compound & space group & system & method & remark & result \\
\hline
Ru$_2$CuAl$_4$ & No. 166 & - & mBEEF & doubtful: it includes the strain energy of another functional's geometry & energy of formation -0.56 eV per atom \\
Ni3Pd3InSn & Pm & +2% biaxial strain in the (010) plane, other dimensions held & MACE-MPA-0 (machine-learned potential) & - & energy relative to the unstrained cell 10.09 meV/atom; mean in-plane stress, positive in tension 5.119 GPa \\
In5Sn3 & P4/mmm & - & TM & doubtful & density of states within about 0.2 eV of the Fermi level 0.432 states/eV per atom \\
PbHgZnTe$_3$ & No. 107 & at 1 GPa & DFT (PBEsol) & - & volume 27.4 Å³ per atom \\